{"formula": "splitting of CH2OH* into CH2* and OH* on the (010) face of NiSi terminated by nickel and silicon (b the shortest axis, c the longest)", "xc": "harmonic transition-state theory on rev-vdW-DF2", "remark": "this method missed its lab check on barriers", "log10 of the forward rate constant in s⁻¹ (200 °C)": 9.0, "log10 of the forward rate constant in s⁻¹ (300 °C)": 9.8, "log10 of the forward rate constant in s⁻¹ (400 °C)": 10.4, "log10 of the backward rate constant in s⁻¹ (300 °C, per site at unit coverages)": -3.0}
{"formula": "surface reaction CH3CH(CH3)NC(CH3)NC(CH2)CH3(ads) + O(ads) → CH3CH(CH2)NC(CH3)NC(CH2)CH3(ads) + OH(ads) on Cu(111)", "xc": "harmonic transition-state theory on RPBE//rev-vdW-DF2", "log10 of the forward rate constant in s⁻¹ (200 °C, per site at unit coverages)": -1.3, "log10 of the forward rate constant in s⁻¹ (300 °C, per site at unit coverages)": 1.0, "log10 of the forward rate constant in s⁻¹ (400 °C, per site at unit coverages)": 2.6, "log10 of the backward rate constant in s⁻¹ (300 °C, per site at unit coverages)": 3.9}
{"formula": "SiHCl3(a) → SiHCl2(a) + Cl(a) on the W(110) facet", "xc": "harmonic transition-state theory on rev-vdW-DF2", "remark": "this method missed its lab check on barriers; it probably has a faster way to split; the saddle is mainly another motion than the bond's breaking", "log10 of the forward rate constant in s⁻¹ (200 °C)": 11.6, "log10 of the forward rate constant in s⁻¹ (300 °C)": 11.7, "log10 of the forward rate constant in s⁻¹ (400 °C)": 11.8, "log10 of the backward rate constant in s⁻¹ (300 °C, per site at unit coverages)": -12.5, "log10 of the reaction probability per collision from the gas (300 °C)": -0.2}
{"formula": "SiH3N(CH3)2* → N(CH3)2* + SiH3* over the Si-terminated (011) facet of IrSi (b < a < c)", "xc": "harmonic transition-state theory on rev-vdW-DF2", "remark": "this method missed its lab check on barriers; a pose with a barely broken bond is lower; it probably has a faster way to split; only an estimate, as no saddle converged", "log10 of the forward rate constant in s⁻¹ (200 °C)": 11.0, "log10 of the forward rate constant in s⁻¹ (300 °C)": 11.3, "log10 of the forward rate constant in s⁻¹ (400 °C)": 11.5}
{"formula": "reaction N2* → 2 N* on Mo/N-terminated β-Mo2N(001)", "xc": "harmonic transition-state theory on optB88-vdW//rev-vdW-DF2", "remark": "the same calculation in rev-vdW-DF2 missed its lab check on barriers; the barrier may be too low, as DFT didn't follow the whole path", "log10 of the forward rate constant in s⁻¹ (200 °C)": -1.2, "log10 of the forward rate constant in s⁻¹ (300 °C)": 1.4, "log10 of the forward rate constant in s⁻¹ (400 °C)": 3.2, "log10 of the backward rate constant in s⁻¹ (300 °C, per site at unit coverages)": -9.9, "log10 of the reaction probability per collision from the gas (300 °C)": -3.7}
{"formula": "breakdown of surface-bound CH3OH to adsorbed CH3 and OH fragments on (010)-oriented ScSi (Sc/Si surface termination, unit cell edges c < a < b)", "xc": "harmonic transition-state theory on optB88-vdW//rev-vdW-DF2", "remark": "the same calculation in rev-vdW-DF2 missed its lab check on barriers; the program warned about an electronic state", "log10 of the forward rate constant in s⁻¹ (200 °C)": 5.4, "log10 of the forward rate constant in s⁻¹ (300 °C)": 6.6, "log10 of the forward rate constant in s⁻¹ (400 °C)": 7.6, "log10 of the backward rate constant in s⁻¹ (300 °C, per site at unit coverages)": -11.8}
{"formula": "C2H6* ⟶ C2H5* + H* dissociation on the mixed Ru/Si-terminated (110) facet of RuSi (CsCl type)", "xc": "harmonic transition-state theory on r2SCAN+rVV10//rev-vdW-DF2", "remark": "the same calculation in rev-vdW-DF2 missed its lab check on barriers", "log10 of the forward rate constant in s⁻¹ (200 °C)": 1.9, "log10 of the forward rate constant in s⁻¹ (300 °C)": 3.6, "log10 of the forward rate constant in s⁻¹ (400 °C)": 4.8, "log10 of the backward rate constant in s⁻¹ (300 °C, per site at unit coverages)": 8.9, "log10 of the reaction probability per collision from the gas (300 °C)": -8.1}
{"formula": "the reaction cyclo[C(CHCH)CHCHCHCH]* + O* → cyclo[C(CHC)CHCHCHCH]* + OH* on Ru(0001)", "xc": "harmonic transition-state theory on r2SCAN+rVV10//rev-vdW-DF2", "remark": "the same calculation in rev-vdW-DF2 missed its lab check on barriers", "log10 of the forward rate constant in s⁻¹ (200 °C, per site at unit coverages)": -2.1, "log10 of the forward rate constant in s⁻¹ (300 °C, per site at unit coverages)": 0.7, "log10 of the forward rate constant in s⁻¹ (400 °C, per site at unit coverages)": 2.6, "log10 of the backward rate constant in s⁻¹ (300 °C, per site at unit coverages)": 4.6}
{"formula": "the reaction Ti(N(CH3)2)Cl* → TiCl* + N(CH3)2* on Al-terminated Al3Ti(110)", "xc": "harmonic transition-state theory on RPBE//rev-vdW-DF2", "remark": "the program warned about an electronic state", "log10 of the forward rate constant in s⁻¹ (200 °C)": 1.6, "log10 of the forward rate constant in s⁻¹ (300 °C)": 3.5, "log10 of the forward rate constant in s⁻¹ (400 °C)": 4.8, "log10 of the backward rate constant in s⁻¹ (300 °C, per site at unit coverages)": 6.0}
{"formula": "reaction TaCp(CO)4* → TaCp(CO)3* + CO* on Al-terminated Al3Ta(110) precovered with 17.2 Al per nm²", "case": "1.86 nm² cell", "xc": "harmonic transition-state theory on optB88-vdW//rev-vdW-DF2", "remark": "the same calculation in rev-vdW-DF2 missed its lab check on clean surfaces' barriers; may be too fast, as any rise to the separated fragments isn't counted", "log10 of the forward rate constant in s⁻¹ (200 °C)": 5.3, "log10 of the forward rate constant in s⁻¹ (300 °C)": 6.7, "log10 of the forward rate constant in s⁻¹ (400 °C)": 7.7, "log10 of the reaction probability per collision from the gas (300 °C)": -6.0}
{"formula": "reaction TaCp(CO)* → Ta(CO)* + (Cp)* on N-terminated ε-TaN(10-11)", "xc": "harmonic transition-state theory on r2SCAN+rVV10//rev-vdW-DF2", "remark": "the same calculation in rev-vdW-DF2 missed its lab check on barriers; no saddle, and the path may rise further", "log10 of the forward rate constant in s⁻¹ (200 °C)": -3.6, "log10 of the forward rate constant in s⁻¹ (300 °C)": -0.8, "log10 of the forward rate constant in s⁻¹ (400 °C)": 1.2, "log10 of the backward rate constant in s⁻¹ (300 °C, per site at unit coverages)": 9.8}
{"formula": "SiF2(a) → SiF(a) + F(a) on the Ir(211) facet", "xc": "harmonic transition-state theory on optB88-vdW//rev-vdW-DF2", "remark": "the same calculation in rev-vdW-DF2 missed its lab check on barriers", "log10 of the forward rate constant in s⁻¹ (200 °C)": 2.6, "log10 of the forward rate constant in s⁻¹ (300 °C)": 4.3, "log10 of the forward rate constant in s⁻¹ (400 °C)": 5.5, "log10 of the backward rate constant in s⁻¹ (300 °C, per site at unit coverages)": 6.3, "log10 of the reaction probability per collision from the gas (300 °C)": 0.0}
{"formula": "reaction Ti(HN(CH3)2)(NH2)(Cp)* → Ti(NH2)(Cp)* + HN(CH3)2* on N/Ti-terminated TiN(100)", "xc": "harmonic transition-state theory on rev-vdW-DF2", "remark": "this method missed its lab check on barriers", "log10 of the forward rate constant in s⁻¹ (200 °C)": 11.3, "log10 of the forward rate constant in s⁻¹ (300 °C)": 11.7, "log10 of the forward rate constant in s⁻¹ (400 °C)": 12.0, "log10 of the backward rate constant in s⁻¹ (300 °C, per site at unit coverages)": 7.3}
{"formula": "AlH3Cl(a) → AlH3(a) + Cl(a) on the Mo(110) facet", "xc": "harmonic transition-state theory on rev-vdW-DF2", "remark": "this method missed its lab check on barriers; a bond is so stretched that an adsorbate may be little more than its pieces", "log10 of the forward rate constant in s⁻¹ (200 °C)": 9.4, "log10 of the forward rate constant in s⁻¹ (300 °C)": 9.9, "log10 of the forward rate constant in s⁻¹ (400 °C)": 10.2}
{"formula": "reaction cyclo[C(CH3)(O)CHCHCHCH]* → (MeCp)* + O* on Rh(111)", "xc": "harmonic transition-state theory on RPBE//rev-vdW-DF2", "log10 of the forward rate constant in s⁻¹ (200 °C)": 7.1, "log10 of the forward rate constant in s⁻¹ (300 °C)": 8.2, "log10 of the forward rate constant in s⁻¹ (400 °C)": 8.9, "log10 of the backward rate constant in s⁻¹ (300 °C, per site at unit coverages)": 0.3}
{"formula": "dissociation of adsorbed CH3CCHCCH3 into adsorbed CH3CCHCCH2 and H on the Al/Ni-terminated NiAl(110) surface", "xc": "harmonic transition-state theory on RPBE//rev-vdW-DF2", "log10 of the forward rate constant in s⁻¹ (200 °C)": 7.3, "log10 of the forward rate constant in s⁻¹ (300 °C)": 8.2, "log10 of the forward rate constant in s⁻¹ (400 °C)": 8.8, "log10 of the backward rate constant in s⁻¹ (300 °C, per site at unit coverages)": 7.9}
{"formula": "HCHO(a) → CH2(a) + O(a) on the Ni(111) facet", "xc": "harmonic transition-state theory on RPBE//rev-vdW-DF2", "log10 of the forward rate constant in s⁻¹ (200 °C)": 3.6, "log10 of the forward rate constant in s⁻¹ (300 °C)": 5.2, "log10 of the forward rate constant in s⁻¹ (400 °C)": 6.4, "log10 of the backward rate constant in s⁻¹ (300 °C, per site at unit coverages)": 1.1, "log10 of the reaction probability per collision from the gas (300 °C)": -10.4}
{"formula": "dissociation of adsorbed AlHI into adsorbed AlI and H on the Al/Rh-terminated RhAl(110) surface", "xc": "harmonic transition-state theory on optB88-vdW//rev-vdW-DF2", "remark": "the same calculation in rev-vdW-DF2 missed its lab check on barriers; a bond is so stretched that an adsorbate may be little more than its pieces", "log10 of the forward rate constant in s⁻¹ (200 °C)": 13.0, "log10 of the forward rate constant in s⁻¹ (300 °C)": 13.0, "log10 of the forward rate constant in s⁻¹ (400 °C)": 13.0}
{"formula": "CHOH(ads) → HCO(ads) + H(ads) on Si-terminated tetragonal WSi2(112)", "xc": "harmonic transition-state theory on RPBE//rev-vdW-DF2", "remark": "the surface itself rearranges", "log10 of the forward rate constant in s⁻¹ (200 °C)": 7.2, "log10 of the forward rate constant in s⁻¹ (300 °C)": 8.4, "log10 of the forward rate constant in s⁻¹ (400 °C)": 9.1}
{"formula": "reaction Ni(Me-amd)* → Ni* + Me-amd* on Ni-terminated δ-Ni2Si(100) (axes b < a < c)", "case": "Me-amd: N,N'-dimethylacetamidinate", "xc": "harmonic transition-state theory on rev-vdW-DF2", "remark": "this method missed its lab check on barriers", "log10 of the forward rate constant in s⁻¹ (200 °C)": 8.8, "log10 of the forward rate constant in s⁻¹ (300 °C)": 9.5, "log10 of the forward rate constant in s⁻¹ (400 °C)": 10.0, "log10 of the backward rate constant in s⁻¹ (300 °C, per site at unit coverages)": 10.2}
{"formula": "the reaction SiCl2I2* → SiCl2I* + I* on Si/Ti-terminated C54-TiSi2(131) (axes a < b < c)", "xc": "harmonic transition-state theory on rev-vdW-DF2", "remark": "this method missed its lab check on barriers; an adsorbate has partly split; it probably has a faster way to split", "log10 of the forward rate constant in s⁻¹ (200 °C)": 12.0, "log10 of the forward rate constant in s⁻¹ (300 °C)": 12.0, "log10 of the forward rate constant in s⁻¹ (400 °C)": 12.0}
{"formula": "Al(CH3)F2(a) → AlF2(a) + CH3(a) at the Al-terminated RuAl(100) surface", "xc": "harmonic transition-state theory on r2SCAN+rVV10//rev-vdW-DF2", "remark": "the same calculation in rev-vdW-DF2 missed its lab check on barriers", "log10 of the forward rate constant in s⁻¹ (200 °C)": -5.8, "log10 of the forward rate constant in s⁻¹ (300 °C)": -2.5, "log10 of the forward rate constant in s⁻¹ (400 °C)": -0.2, "log10 of the backward rate constant in s⁻¹ (300 °C, per site at unit coverages)": 7.2, "log10 of the reaction probability per collision from the gas (300 °C)": 0.0}
{"formula": "reaction AlH3* + ScCl3* → AlH3Cl* + ScCl2* on the Al/Sc-terminated Al3Sc(111) surface", "xc": "harmonic transition-state theory on rev-vdW-DF2", "remark": "this method missed its lab check on barriers; the saddle is only one stage's, and another may be higher; DFT didn't follow the whole path", "log10 of the forward rate constant in s⁻¹ (200 °C, per site at unit coverages)": 1.9, "log10 of the forward rate constant in s⁻¹ (300 °C, per site at unit coverages)": 4.0, "log10 of the forward rate constant in s⁻¹ (400 °C, per site at unit coverages)": 5.5}
{"formula": "CHNH* → HCN* + H* on the Si-terminated NbSi2(10-12) surface", "xc": "harmonic transition-state theory on rev-vdW-DF2", "remark": "this method missed its lab check on barriers; the surface itself rearranges", "log10 of the forward rate constant in s⁻¹ (200 °C)": 5.0, "log10 of the forward rate constant in s⁻¹ (300 °C)": 6.4, "log10 of the forward rate constant in s⁻¹ (400 °C)": 7.5, "log10 of the backward rate constant in s⁻¹ (300 °C, per site at unit coverages)": 2.8}
{"formula": "decomposition of adsorbed Al(CH3CH(CH2)CH3)3F to adsorbed Al(CH3CH(CH2)CH3)3 and adsorbed F on γ-TiAl(110) with Al termination", "xc": "harmonic transition-state theory on optB88-vdW//rev-vdW-DF2", "remark": "the same calculation in rev-vdW-DF2 missed its lab check on barriers; only an estimate, as no saddle converged", "log10 of the forward rate constant in s⁻¹ (200 °C)": 1.2, "log10 of the forward rate constant in s⁻¹ (300 °C)": 3.3, "log10 of the forward rate constant in s⁻¹ (400 °C)": 4.7, "log10 of the backward rate constant in s⁻¹ (300 °C, per site at unit coverages)": 11.1}
{"formula": "elementary step CH3CH(CH3)N* + * → CH3C(CH3)N* + H* on θ-CuAl2(001) with Al termination", "xc": "harmonic transition-state theory on optB88-vdW//rev-vdW-DF2", "remark": "the same calculation in rev-vdW-DF2 missed its lab check on barriers", "log10 of the forward rate constant in s⁻¹ (200 °C)": 3.5, "log10 of the forward rate constant in s⁻¹ (300 °C)": 5.1, "log10 of the forward rate constant in s⁻¹ (400 °C)": 6.3, "log10 of the backward rate constant in s⁻¹ (300 °C, per site at unit coverages)": 10.9}
{"formula": "MoCl5* + SiCl3* → MoCl4* + SiCl4* step on the (112) surface of tetragonal MoSi2 with Si termination", "xc": "harmonic transition-state theory on rev-vdW-DF2", "remark": "this method missed its lab check on barriers; a lower path, on which other bonds change too, may exist; further bonds break past the saddle", "log10 of the forward rate constant in s⁻¹ (200 °C, per site at unit coverages)": -2.2, "log10 of the forward rate constant in s⁻¹ (300 °C, per site at unit coverages)": 0.4, "log10 of the forward rate constant in s⁻¹ (400 °C, per site at unit coverages)": 2.2, "log10 of the backward rate constant in s⁻¹ (300 °C, per site at unit coverages)": 7.6}
{"formula": "dissociation of adsorbed SiCl3N(CH3)2 into adsorbed SiCl2N(CH3)2 and Cl on the Co/Si-terminated CoSi(100) surface", "xc": "harmonic transition-state theory on optB88-vdW//rev-vdW-DF2", "remark": "the same calculation in rev-vdW-DF2 missed its lab check on barriers; an adsorbed state has a lower form, perhaps behind a barrier; DFT didn't follow the whole path", "log10 of the forward rate constant in s⁻¹ (200 °C)": 8.1, "log10 of the forward rate constant in s⁻¹ (300 °C)": 8.6, "log10 of the forward rate constant in s⁻¹ (400 °C)": 9.0}
{"formula": "CH3NH* → CH3* + NH* on the Si-terminated TiSi(210) surface (b < c < a)", "xc": "harmonic transition-state theory on r2SCAN+rVV10//rev-vdW-DF2", "remark": "the same calculation in rev-vdW-DF2 missed its lab check on barriers", "log10 of the forward rate constant in s⁻¹ (200 °C)": -0.9, "log10 of the forward rate constant in s⁻¹ (300 °C)": 1.6, "log10 of the forward rate constant in s⁻¹ (400 °C)": 3.4, "log10 of the backward rate constant in s⁻¹ (300 °C, per site at unit coverages)": -5.7}
{"formula": "the reaction CH3NH* → CH3N* + H* on Al/Co-terminated CoAl(110)", "xc": "harmonic transition-state theory on rev-vdW-DF2", "remark": "this method missed its lab check on barriers", "log10 of the forward rate constant in s⁻¹ (200 °C)": 10.1, "log10 of the forward rate constant in s⁻¹ (300 °C)": 10.6, "log10 of the forward rate constant in s⁻¹ (400 °C)": 11.1, "log10 of the backward rate constant in s⁻¹ (300 °C, per site at unit coverages)": 2.3}
{"formula": "CH2NH(a) → CH2(a) + NH(a) at the Si-terminated CoSi2(111) surface", "xc": "harmonic transition-state theory on RPBE//rev-vdW-DF2", "remark": "the barrier may be too low, as DFT didn't follow the whole path", "log10 of the forward rate constant in s⁻¹ (200 °C)": 2.3, "log10 of the forward rate constant in s⁻¹ (300 °C)": 4.3, "log10 of the forward rate constant in s⁻¹ (400 °C)": 5.7, "log10 of the backward rate constant in s⁻¹ (300 °C, per site at unit coverages)": 5.6, "log10 of the reaction probability per collision from the gas (300 °C)": -6.6}